Q: What does r²SCAN+rVV10 with HSE06 band edges give for Ni(111) on ZnF2(110) (rutile structure)?
A: The Ec − EF at the interface is 1.32 eV.